First-principles data

When cubic O3SeZn4 (space group #215) is calculated with DFT (PBEsol), the mixing enthalpy with respect to F-43m ZnSe and F-43m ZnO is 131.1 meV/atom.